Calculated properties

When ErCoC2 in Amm2 is calculated with r2SCAN, the phonon cutoff energy is 170 meV.

When La2Ru3RhGe4 in No. 115 is calculated with r2SCAN, the phonon cutoff energy is 36 meV.

When CaBe13 in No. 226 is calculated with r2SCAN, the phonon cutoff energy is 89 meV.

We ran r2SCAN on CaLaAgSi3 in No. 69 and found that its phonon cutoff energy is 55 meV.

We ran r2SCAN on Er2CdGe2 in No. 127 and found that its phonon cutoff energy is 31 meV.

When YScAu4 in No. 123 is calculated with PBEsol+SOC, the phonon cutoff energy is 30 meV.

When Ba4PtGa3 in No. 25 is calculated with r2SCAN, the phonon cutoff energy is 24 meV.

When Dy3Cu4Ge4 in No. 71 is calculated with r2SCAN, the phonon cutoff energy is 30 meV.